Computed values

We ran MACE-MPA-0 (machine-learned potential) on CIn₂Te (R3m) ((0001)-plane biaxial strain: -2%) (remark: without LO-TO splitting) and found that its highest zone-center phonon is 454 cm⁻¹. When a 2D sheet of GeSSeSn (under an in-plane biaxial strain of +4%) is calculated with HSEsol (remark: doubtful: the k-points may have missed a band edge, or a crossing of bands), the calculated band gap is 1.89 eV. When PtCu3 (Pm-3m) is calculated with revTPSS (remark: doubtful), the mean Fermi velocity is 5.240 10⁵ m/s. When O₆Sr₂TiZr (P4mm) (at a pressure of 6 GPa) is calculated with DFT (PBEsol), the volume is 12.6 Å³ per atom.